crystal  system  theory  remark  result
fluorinated monoclinic HfO2(001) surface with 7.6 bridging F atoms per nm²  Cl atom (in Cl3Si; bonded to Si; one of 2 alike) of reacted SiCl4 (split into Cl3Si (on Hf and O) and Cl (on Hf)), 0.95 nm⁻² coverage  PBEsol ΔSCF on r2SCAN+rVV10 geometries  not checked against measurements; one of several forms of this termination; the surface is metastable, as it has a lower form; other products may be lower  E_B(Cl 2p3/2) − E_B(Cl 2p3/2, Cl bonded to Si in SiCl4 gas) -1.13 eV
bare m-ZrO2(-111) surface  Cl atom (in ClOS; bonded to S, and to Zr of the surface) of reacted SOCl2 (split into ClOS (on O and Zr) and Cl (on Zr)), 0.75 nm⁻² coverage  r2SCAN ΔSCF on r2SCAN+rVV10 geometries  not checked against measurements; other products may be lower  E_B(Cl 2p3/2) − E_B(Cl 2p3/2, Cl bonded to S in SOCl2 gas) -2.50 eV; initial-state contribution to the chlorine 2p3/2 chemical shift from chlorine bonded to sulfur in SOCl2 vapour -0.81 eV; core-hole screening part of the Cl 2p3/2 CLS relative to Cl bonded to S in an isolated SOCl2 molecule -1.69 eV
hydroxylated α-Al2O3(0001), with 15.3 bridging OH per nm²  Cl atom (in Cl4Si2; bonded to Si; accepting an H bond from O; one of 3 alike) of the adsorbed product of the step O-H* + O-Si(SiCl3)Cl2* → (O)2Si(SiCl3)Cl* + HCl (earlier: Si2Cl6 binds at O-H and loses Cl as HCl; SiCl3 = trichlorosilyl), coverage 0.73 per nm²  PBEsol ΔSCF on r2SCAN+rVV10 geometries  not checked against measurements; the product may have lower forms  E_B(Cl 2p3/2) − E_B(Cl 2p3/2, Cl bonded to Si in Si2Cl6 gas) -2.08 eV
low-cristobalite SiO2 (101) facet terminated by single silanols at 4.9/nm²  Cl atom (in BCl; bonded to B; accepting an H bond from O) of the adsorbed product of the step O-H* + O-BCl2* → (O)2BCl* + HCl (earlier: BCl3 binds at O-H and loses Cl as HCl), 0.61 nm⁻² coverage  HSE06 ΔSCF on r2SCAN+rVV10 geometries  not checked against measurements; the product may have lower forms  E_B(Cl 2p3/2) − E_B(Cl 2p3/2, Cl bonded to B in BCl3 gas) -1.01 eV
silicon (100) surface in the 2×1 reconstruction with one hydrogen atom bonded to each dimer atom  Cl atom (bonded to Mo; Cl-Mo 2.25 Å; one of 2 alike) of intact adsorbed MoOCl4, 0.85 nm⁻² coverage  r2SCAN ΔSCF on r2SCAN+rVV10 geometries  not checked against measurements; partly dissociated, with a bond stretched by over 18%; at best metastable, as a reacted form is lower; a bond of the surface opens; less sure, as electrons probably drifted into a level that the hole pulls down  E_B(Cl 2p3/2) − E_B(Cl 2p3/2, Cl bonded to Mo in MoOCl4 gas) -2.31 eV; core-hole screening part of the Cl 2p3/2 CLS relative to Cl bonded to Mo in an isolated MoOCl4 molecule -1.08 eV
(0001)-oriented wurtzite-phase ZnO, surface-hydroxylated to 5.6 bridging OH groups/nm²  Cl atom (in AlCl2; bonded to Al, and to Zn of the surface) of reacted AlCl3 (split into AlCl2 (on O and Zn) and Cl (on Zn)), 0.92 nm⁻² coverage  r2SCAN ΔSCF on r2SCAN+rVV10 geometries  not checked against measurements; the slab has an unscreened polarization field; other products may be lower  E_B(Cl 2p3/2) − E_B(Cl 2p3/2, Cl bonded to Al in AlCl3 gas) -3.63 eV; initial-state contribution to the chlorine 2p3/2 chemical shift from chlorine bonded to aluminum in AlCl3 vapour -2.07 eV; core-hole screening part of the Cl 2p3/2 CLS relative to Cl bonded to Al in an isolated AlCl3 molecule -1.56 eV
bare rutile TiO2(110)  Cl atom (in Cl3Ti; bonded to Ti) of the adsorbed product of the step TiCl4 → TiCl3* + Cl*, coverage 0.87 per nm²  PBEsol ΔSCF on r2SCAN+rVV10 geometries  not checked against measurements; the product may have lower forms  E_B(Cl 2p3/2) − E_B(Cl 2p3/2, Cl bonded to Ti in TiCl4 gas) -1.90 eV
bare Ru(0001)  Cl atom (bonded to 3 Ru of the surface; one of 2 alike) of reacted WCl6 (split into Cl4W (on Ru) and 2 × Cl (on Ru)), coverage 0.99 per nm²  r2SCAN ΔSCF on r2SCAN+rVV10 geometries  not checked against measurements; other products may be lower  Cl 2p3/2 binding energy shift relative to Cl bonded to W in gas-phase WCl6 (work function of the adsorbate-free surface added) -1.84 eV; Cl 2p3/2 BE shift, initial-state part (adsorbate-free surface WF added, reference: Cl bonded to W in gas-phase WCl6) 0.49 eV; Cl 2p3/2 BE shift due to final-state effects, referenced to Cl bound to W in WCl6 vapor (WF of the adsorbate-free surface added to the BE) -2.33 eV
clean (111) surface of rhodium  Cl atom (in Cl3Si; bonded to Si, and to Rh of the surface; one of 2 alike) of the adsorbed product of the step SiCl4 → SiCl3* + Cl*, 1.01 nm⁻² coverage  PBEsol ΔSCF on r2SCAN+rVV10 geometries  not checked against measurements; the product may have lower forms  Cl 2p3/2 binding energy shift relative to Cl bonded to Si in gas-phase SiCl4 (work function of the adsorbate-free surface added) -2.37 eV
0.5 ML O(3-fold hollow)/W(110)-(2×1)  Cl atom (bonded to 3 W of the surface) of the adsorbed product of the step HfCl4 → HfCl3* + Cl*, 0.88 nm⁻² coverage  r2SCAN ΔSCF on r2SCAN+rVV10 geometries  not checked against measurements; the product may have lower forms  Cl 2p3/2 binding energy shift relative to Cl bonded to Hf in gas-phase HfCl4 (work function of the adsorbate-free surface added) -1.86 eV; Cl 2p3/2 BE shift, initial-state part (adsorbate-free surface WF added, reference: Cl bonded to Hf in gas-phase HfCl4) 1.03 eV; Cl 2p3/2 BE shift due to final-state effects, referenced to Cl bound to Hf in HfCl4 vapor (WF of the adsorbate-free surface added to the BE) -2.89 eV
clean (10-10) surface of AlN  Cl atom (bonded to Ta, and to Al of the surface; one of 4 alike) of intact adsorbed TaCl5, 1.08 nm⁻² coverage  PBEsol ΔSCF on r2SCAN+rVV10 geometries  not checked against measurements; partly dissociated, with a bond stretched by over 18%; at best metastable, as a reacted form is lower  Cl 2p3/2 BE shift from the 5-atom average of Cl bonded to Ta in gas-phase TaCl5 -1.75 eV
distorted cubic TaN(100) without adsorbates  Cl atom (bonded to Si) of intact adsorbed Si2Cl6, 0.65 nm⁻² coverage  RPBE ΔSCF on r2SCAN+rVV10 geometries  not checked against measurements; the thin slab distorts; the surface is metastable, as it has a lower form; partly dissociated, with a bond stretched by over 18%; the slab is probably too thin, so it may be 0.4 eV off; a charge-transfer final state, so the main line may lie higher  Cl 2p3/2 binding energy shift relative to Cl bonded to Si in gas-phase Si2Cl6 (work function of the adsorbate-free surface added) -3.39 eV